Calculated properties

Compound	Symmetry	Method	Remark	Polycrystalline shear wave velocity [km s⁻¹]	Debye temperature derived from elastic moduli [K]
FeNi3O4	Pm-3m	SevenNet-l3i5 (machine-learned potential)	not the ground state	3.834	600.3
Fe-Ni-Pt compound Fe2NiPt5	I4/mmm	PET-OMat-S (machine-learned potential)	-	2.366	322.1